First-principles data

WCoB(101) (Pnma) (spin polarisation off) was studied in r2SCAN, where its surface formation energy equals 3.98 J m⁻².